Relaxed structures from a DFT study of the ligand transfer F* + CH3COCl → Cl* + CH3COF, which hands Cl to a top Al atom (originally bonded to 3 O and 3 F) on fluorinated α-Al2O3(0001), with 15.3 F per nm²

They can include metastable forms and reference structures, such as a clean host or a free molecule. Learned potentials proposed many of the starting structures, and made any amorphous part.

A slab (Al42C2ClF42H3O43), relaxed in r2SCAN+rVV10 with the first 28 atoms held:
133
Lattice="12.5758 0 0 -6.2879 10.891 0 0 0 25" pbc="T T F"
F 10.91 0.639 6
F 1.387 1.123 6.001
F 3.873 1.349 6.001
F 6.419 2.195 6.001
F 9.472 2.679 6
F -0.618 2.905 6
F 1.928 3.751 6
F 4.981 4.235 6
F 7.466 4.461 6
F -2.563 5.307 6
F 0.489 5.791 6
F 2.975 6.017 6
F 5.521 6.863 6
F -4.002 7.347 6
F -1.516 7.573 6
F 1.03 8.419 6.001
F 4.082 8.903 6
F 6.568 9.129 6
F -3.462 9.975 6
F -0.409 10.459 6
F 2.077 10.684 6
Al 5.391 1.038 6.824
Al 0.899 2.593 6.824
Al 8.984 4.149 6.824
Al 4.492 5.705 6.824
Al 0.001 7.261 6.824
Al -4.491 8.817 6.824
Al 3.594 10.373 6.824
Al 2.696 0.519 7.153
Al 10.78 2.075 7.152
Al 6.289 3.63 7.153
Al 1.797 5.186 7.153
Al -2.694 6.742 7.153
Al 5.391 8.298 7.152
Al 0.898 9.854 7.153
O 4.28 0.076 8.066
O 6.778 0.556 8.066
O 9.605 0.924 8.066
O -0.212 1.632 8.065
O 2.286 2.112 8.066
O 5.113 2.48 8.065
O 7.873 3.188 8.066
O 10.371 3.667 8.065
O 0.622 4.036 8.066
O 3.381 4.744 8.066
O 5.88 5.224 8.066
O 8.707 5.591 8.066
O -1.11 6.3 8.066
O 1.389 6.779 8.066
O 4.215 7.148 8.066
O 6.974 7.856 8.066
O -3.103 8.336 8.066
O -0.276 8.703 8.066
O 2.484 9.412 8.066
O 4.982 9.891 8.065
O -4.768 10.259 8.065
Al 0.001 0 8.876
Al 8.085 1.556 8.881
Al 3.594 3.112 8.881
Al -0.898 4.668 8.881
Al 7.188 6.223 8.882
Al 2.695 7.779 8.88
Al -1.795 9.335 8.886
Al 5.39 1.037 9.426
Al 0.9 2.595 9.425
Al 8.983 4.149 9.426
Al 4.492 5.704 9.425
Al 0 7.261 9.426
Al -4.489 8.816 9.425
Al 3.592 10.374 9.425
O 8.361 0.113 10.242
O 11.188 0.483 10.242
O 1.113 0.961 10.241
O 3.87 1.671 10.24
O 6.697 2.038 10.241
O 9.197 2.517 10.242
O -0.62 3.223 10.243
O 2.206 3.595 10.242
O 4.705 4.074 10.242
O 7.461 4.78 10.24
O -2.284 5.149 10.239
O 0.215 5.629 10.242
O 2.973 6.337 10.243
O 5.799 6.706 10.243
O 8.297 7.184 10.24
O -1.519 7.893 10.242
O 1.309 8.262 10.242
O 3.808 8.742 10.242
O 6.564 9.448 10.24
O -3.185 9.818 10.241
O -0.684 10.296 10.242
Al 2.699 0.519 11.161
Al 10.779 2.076 11.163
Al 6.288 3.631 11.163
Al 1.798 5.187 11.163
Al -2.693 6.741 11.162
Al 5.39 8.297 11.155
Al 0.897 9.854 11.164
Al 0.001 0.002 11.466
Al 8.084 1.556 11.476
Al 3.593 3.112 11.476
Al -0.897 4.669 11.477
Al 7.189 6.222 11.479
Al 2.695 7.78 11.476
Al -1.797 9.336 11.487
F 7.057 0.401 12.311
F 9.6 1.243 12.311
F -0.485 1.464 12.314
F 2.56 1.957 12.308
F 5.108 2.799 12.31
F 7.599 3.025 12.31
F -1.924 3.512 12.312
F 0.618 4.354 12.311
F 3.108 4.58 12.311
F 6.158 5.07 12.311
F 8.706 5.897 12.299
F -1.382 6.138 12.309
F 1.669 6.625 12.312
F 4.212 7.471 12.312
F 6.703 7.697 12.31
F -2.836 8.177 12.3
F -0.279 9.02 12.31
F 2.212 9.249 12.311
F 5.264 9.737 12.312
F -4.776 10.575 12.311
F -2.279 10.814 12.299
H 6.402 9.18 14.564
O -3.103 9.605 14.866
C -4.126 9.059 15.092
H -5.429 10.727 15.085
Cl -4.165 7.255 15.302
C -5.481 9.654 15.258
H 6.734 9.444 16.266

A slab (Al42C2ClF42H3O43), relaxed in r2SCAN+rVV10 with the first 28 atoms held:
133
Lattice="12.5758 0 0 -6.2879 10.891 0 0 0 25" pbc="T T F"
F 10.91 0.639 6
F 1.387 1.123 6.001
F 3.873 1.349 6.001
F 6.419 2.195 6.001
F 9.472 2.679 6
F -0.618 2.905 6
F 1.928 3.751 6
F 4.981 4.235 6
F 7.466 4.461 6
F -2.563 5.307 6
F 0.489 5.791 6
F 2.975 6.017 6
F 5.521 6.863 6
F -4.002 7.347 6
F -1.516 7.573 6
F 1.03 8.419 6.001
F 4.082 8.903 6
F 6.568 9.129 6
F -3.462 9.975 6
F -0.409 10.459 6
F 2.077 10.684 6
Al 5.391 1.038 6.824
Al 0.899 2.593 6.824
Al 8.984 4.149 6.824
Al 4.492 5.705 6.824
Al 0.001 7.261 6.824
Al -4.491 8.817 6.824
Al 3.594 10.373 6.824
Al 2.696 0.519 7.152
Al 10.78 2.075 7.152
Al 6.289 3.631 7.153
Al 1.797 5.186 7.153
Al -2.694 6.742 7.153
Al 5.391 8.298 7.152
Al 0.899 9.854 7.153
O 4.28 0.076 8.066
O 6.778 0.556 8.066
O 9.605 0.924 8.066
O -0.212 1.632 8.065
O 2.287 2.112 8.066
O 5.113 2.48 8.065
O 7.873 3.188 8.065
O 10.372 3.667 8.065
O 0.622 4.035 8.066
O 3.381 4.744 8.066
O 5.88 5.224 8.066
O 8.707 5.591 8.066
O -1.109 6.3 8.066
O 1.389 6.779 8.066
O 4.215 7.148 8.066
O 6.974 7.856 8.066
O -3.103 8.336 8.066
O -0.276 8.703 8.066
O 2.484 9.411 8.066
O 4.981 9.891 8.065
O -4.768 10.259 8.065
Al 0.001 0 8.876
Al 8.085 1.557 8.881
Al 3.594 3.112 8.881
Al -0.898 4.668 8.882
Al 7.188 6.223 8.884
Al 2.695 7.779 8.88
Al -1.795 9.335 8.884
Al 5.391 1.037 9.426
Al 0.9 2.594 9.425
Al 8.983 4.149 9.426
Al 4.493 5.705 9.426
Al 0 7.261 9.426
Al -4.489 8.815 9.425
Al 3.592 10.373 9.425
O 8.361 0.112 10.242
O 11.188 0.483 10.241
O 1.113 0.961 10.241
O 3.87 1.67 10.24
O 6.697 2.038 10.241
O 9.197 2.517 10.242
O -0.62 3.223 10.243
O 2.206 3.595 10.242
O 4.705 4.073 10.242
O 7.462 4.78 10.24
O -2.282 5.148 10.238
O 0.216 5.628 10.241
O 2.974 6.337 10.243
O 5.799 6.706 10.244
O 8.297 7.184 10.24
O -1.519 7.893 10.242
O 1.308 8.262 10.242
O 3.808 8.742 10.243
O 6.565 9.448 10.24
O -3.185 9.818 10.241
O -0.685 10.296 10.242
Al 2.698 0.52 11.16
Al 10.779 2.076 11.163
Al 6.289 3.631 11.163
Al 1.798 5.187 11.163
Al -2.694 6.74 11.164
Al 5.391 8.297 11.156
Al 0.897 9.854 11.164
Al 0 0.002 11.466
Al 8.084 1.556 11.476
Al 3.594 3.112 11.476
Al -0.897 4.669 11.478
Al 7.191 6.222 11.483
Al 2.695 7.78 11.475
Al -1.797 9.334 11.482
F 7.057 0.401 12.311
F 9.6 1.242 12.311
F -0.485 1.463 12.314
F 2.562 1.957 12.309
F 5.108 2.797 12.31
F 7.599 3.024 12.31
F -1.924 3.511 12.311
F 0.619 4.354 12.311
F 3.109 4.58 12.311
F 6.156 5.069 12.311
F 8.709 5.894 12.295
F -1.38 6.139 12.307
F 1.669 6.625 12.312
F 4.211 7.472 12.314
F 6.702 7.698 12.309
F -2.835 8.18 12.301
F -0.281 9.022 12.311
F 2.21 9.248 12.311
F 5.266 9.737 12.314
F -4.776 10.576 12.313
F -2.28 10.81 12.304
H -5.649 10.096 14.696
O 8.295 7.266 14.838
H 6.052 8.557 14.995
C -4.414 8.413 15.09
C 6.898 9.178 15.279
Cl -2.954 9.466 15.33
H 6.821 9.467 16.329

A slab (Al42C2ClF42H3O43), relaxed in r2SCAN+rVV10 with the first 28 atoms held:
133
Lattice="12.5758 0 0 -6.2879 10.891 0 0 0 25" pbc="T T F"
F 10.91 0.639 6
F 1.387 1.123 6.001
F 3.873 1.349 6.001
F 6.419 2.195 6.001
F 9.472 2.679 6
F -0.618 2.905 6
F 1.928 3.751 6
F 4.981 4.235 6
F 7.466 4.461 6
F -2.563 5.307 6
F 0.489 5.791 6
F 2.975 6.017 6
F 5.521 6.863 6
F -4.002 7.347 6
F -1.516 7.573 6
F 1.03 8.419 6.001
F 4.082 8.903 6
F 6.568 9.129 6
F -3.462 9.975 6
F -0.409 10.459 6
F 2.077 10.684 6
Al 5.391 1.038 6.824
Al 0.899 2.593 6.824
Al 8.984 4.149 6.824
Al 4.492 5.705 6.824
Al 0.001 7.261 6.824
Al -4.491 8.817 6.824
Al 3.594 10.373 6.824
Al 2.696 0.519 7.153
Al 10.78 2.074 7.152
Al 6.288 3.63 7.153
Al 1.798 5.186 7.153
Al -2.694 6.743 7.152
Al 5.391 8.298 7.153
Al 0.899 9.854 7.153
O 4.28 0.076 8.066
O 6.778 0.556 8.066
O 9.605 0.924 8.066
O -0.212 1.632 8.066
O 2.287 2.112 8.066
O 5.113 2.48 8.066
O 7.873 3.188 8.066
O 10.371 3.668 8.065
O 0.622 4.036 8.065
O 3.382 4.744 8.066
O 5.88 5.224 8.066
O 8.706 5.591 8.066
O -1.11 6.3 8.066
O 1.388 6.78 8.066
O 4.215 7.148 8.065
O 6.975 7.855 8.066
O -3.103 8.335 8.066
O -0.277 8.703 8.066
O 2.483 9.412 8.066
O 4.981 9.892 8.066
O -4.767 10.259 8.066
Al 0.001 0 8.882
Al 8.085 1.556 8.88
Al 3.594 3.112 8.886
Al -0.897 4.668 8.876
Al 7.186 6.224 8.881
Al 2.696 7.779 8.881
Al -1.796 9.336 8.881
Al 5.39 1.038 9.427
Al 0.901 2.593 9.425
Al 8.982 4.15 9.425
Al 4.492 5.704 9.426
Al 0.001 7.262 9.425
Al -4.491 8.817 9.426
Al 3.594 10.372 9.425
O 8.363 0.114 10.243
O 11.188 0.483 10.243
O 1.111 0.96 10.24
O 3.871 1.669 10.242
O 6.698 2.039 10.242
O 9.198 2.518 10.242
O -0.622 3.225 10.24
O 2.205 3.594 10.241
O 4.705 4.073 10.242
O 7.463 4.781 10.242
O -2.286 5.15 10.242
O 0.215 5.628 10.241
O 2.971 6.338 10.239
O 5.799 6.706 10.242
O 8.299 7.185 10.242
O -1.518 7.891 10.243
O 1.308 8.263 10.242
O 3.807 8.741 10.242
O 6.563 9.447 10.24
O -3.182 9.816 10.239
O -0.683 10.296 10.242
Al 2.696 0.518 11.162
Al 10.78 2.074 11.154
Al 6.287 3.631 11.164
Al 1.801 5.187 11.161
Al -2.695 6.744 11.163
Al 5.39 8.298 11.163
Al 0.9 9.854 11.163
Al 8.085 1.557 11.476
Al 3.592 3.112 11.487
Al -0.897 4.67 11.467
Al 7.186 6.224 11.477
Al 2.695 7.779 11.477
Al -1.795 9.337 11.477
Al -6.285 10.89 11.479
F 7.059 0.401 12.312
F 9.602 1.248 12.312
F -0.483 1.474 12.31
F 2.554 1.954 12.301
F 5.11 2.796 12.31
F 7.602 3.025 12.311
F -1.922 3.514 12.313
F 0.614 4.352 12.311
F 3.111 4.591 12.299
F 6.159 5.069 12.311
F 8.702 5.91 12.311
F -1.383 6.132 12.314
F 1.662 6.625 12.308
F 4.21 7.466 12.31
F 6.701 7.692 12.31
F -2.822 8.18 12.312
F -0.28 9.022 12.311
F 2.21 9.248 12.311
F 5.259 9.738 12.311
F -4.768 10.565 12.299
F -2.28 10.805 12.309
H -0.776 2.96 14.559
O 2.291 3.392 14.869
C 1.27 2.843 15.094
H -0.037 4.508 15.089
Cl 1.235 1.038 15.302
C -0.087 3.434 15.258
H -0.451 3.219 16.263
